Computed values

ωB97M-V/SMD//B3LYP-D4 predicts that the aqueous cleavage of the Ge-Ge bond of Ge(GeH3)(SiH3)(OH)-GeH3 (a cluster model of SiGe) by HF (3 further explicit waters, etchant at 1 mol/L, an alternative to the lowest path found, direct path with no adduct) (remark: this method missed its lab check; rough, as a constrained structure stands in for a saddle; ωB97M-V's barriers for Ge and SiGe are far above those from measured etch rates) has a Gibbs free energy barrier at 25 °C (largest rise from the reactants or any preceding minimum) of 136.9 kJ mol⁻¹.
HSE06-D3//r²SCAN+rVV10 gives atomic N adsorbed on amorphous SiO2 with 2.1 OSiMe3 and 2.1 OH per nm² (coverage of 0.69 nm⁻²) (remark: not checked against measurements; distant slab atoms move, so it may depend on the cell's size; one small patch, and a learned potential made the glass; the surface is metastable, as it has a lower form; at best metastable, as a reacted form is lower in r2SCAN+rVV10; a bond of the surface opens) an adsorption energy, defined as E(adsorbate/surface) − E(surface) − E(free adsorbate) of -1.26 eV and an adsorption energy per half N2 molecule consumed, free N2 as reference of 3.65 eV.